Compound, Functional, Remark, Result
dissociation of adsorbed cyclo[C(CH2CH3)CH2CH2CH2CH] into cyclo[C(CH2CH3)CH2CH2CHCH]* and H* on Rh(111), RPBE//rev-vdW-DF2, "the reactant is unbound in this method, so this means little", activation barrier from the adsorbed reactant 0.47 eV
the reaction cyclo[C(CH2CH3)CH2CH2CH2CH2]* → cyclo[C(CH2CH3)CH2CH2CH2CH]* + H* on Ni/Si-terminated NiSi(111), r2SCAN+rVV10//rev-vdW-DF2, the same calculation in rev-vdW-DF2 missed its lab check, activation barrier from the adsorbed reactant 1.28 eV
the reaction SiHF2* → SiF2* + H* on Si-terminated MnP-type RhSi(011) (axes b < a < c), r2SCAN+rVV10//rev-vdW-DF2, the same calculation in rev-vdW-DF2 missed its lab check, activation barrier from the adsorbed reactant 0.29 eV
surface reaction CH3C(C)C(CH2)CH2_ads → CH3C(C)C(CH)CH2_ads + H_ads on single-crystal Ru(10-15), RPBE//rev-vdW-DF2, -, activation barrier from the adsorbed reactant 1.04 eV
the reaction Ta(NH)F4* → TaF4* + NH* on N-terminated ε-TaN(10-11), rev-vdW-DF2, this method missed its lab check, activation barrier from the adsorbed reactant 0.49 eV
the reaction Mo(CH2CHCH2)Cp(CO)* → MoCp(CO)* + CH2CHCH2* on Mo(111), rev-vdW-DF2, this method missed its lab check; further bonds break past the saddle, activation barrier from the adsorbed reactant 0.43 eV
AlH(N(CH3)3)* → AlH* + N(CH3)3* on the Al-terminated Al3Ti(110) surface, r2SCAN+rVV10//rev-vdW-DF2, the same calculation in rev-vdW-DF2 missed its lab check, activation barrier from the adsorbed reactant 0.65 eV
the reaction CH3C(CH)NH2* → CH3C(CH)NH* + H* on Si-terminated CoSi2(111), rev-vdW-DF2, this method missed its lab check, activation barrier from the adsorbed reactant 0.80 eV
surface reaction CHCHCCHO_ads → CHCHCCO_ads + H_ads on single-crystal Cu(111), r2SCAN+rVV10//rev-vdW-DF2, the same calculation in rev-vdW-DF2 missed its lab check, activation barrier from the adsorbed reactant 1.04 eV
the reaction PtF4* → PtF3* + F* on Si-terminated PtSi(011) (axes b < a < c), optB88-vdW//rev-vdW-DF2, the same calculation in rev-vdW-DF2 missed its lab check; further bonds break past the saddle, activation barrier from the adsorbed reactant 0.05 eV
dissociation of OH* into H* and O* on Si-terminated C49 TiSi2(021) (lattice parameters a < c < b), rev-vdW-DF2, this method missed its lab check, activation barrier from the adsorbed reactant 0.85 eV
"cleavage of fluorine from surface-bound SiF3N(CH3)2, with SiF2N(CH3)2 and F both staying adsorbed, on Mo3Si(110) terminated by silicon", r2SCAN+rVV10//rev-vdW-DF2, "the same calculation in rev-vdW-DF2 missed its lab check; the barrier may be too low, as DFT didn't follow the whole path; DFT didn't follow the whole path", activation barrier from the adsorbed reactant 0.52 eV; energy of the transition state relative to the gas-phase reactant -0.17 eV
surface dissociation step CH3CHCHCCH* + * → CH3CCHCCH* + H* on Al/Ir-terminated IrAl(110), rev-vdW-DF2, this method missed its lab check, activation barrier from the adsorbed reactant 0.78 eV; energy of the transition state relative to the gas-phase reactant -2.07 eV
the reaction AlH(N(CH3)2)* → AlH* + N(CH3)2* on Al/Co-terminated CoAl(110), r2SCAN+rVV10//rev-vdW-DF2, the same calculation in rev-vdW-DF2 missed its lab check; the slab's lower magnetic state isn't used, activation barrier from the adsorbed reactant 1.33 eV
dissociation of adsorbed H2 into 2 adsorbed H atoms on W(110), r2SCAN+rVV10//rev-vdW-DF2, the same calculation in rev-vdW-DF2 missed its lab check, activation barrier from the adsorbed reactant 0.02 eV; energy of the transition state relative to the gas-phase reactant -0.55 eV
surface dissociation step CH3C(CH2)CH2* + * → CH3C(CH)CH2* + H* on Al/Sc-terminated Al3Sc(111), r2SCAN+rVV10//rev-vdW-DF2, the same calculation in rev-vdW-DF2 missed its lab check, activation barrier from the adsorbed reactant 0.86 eV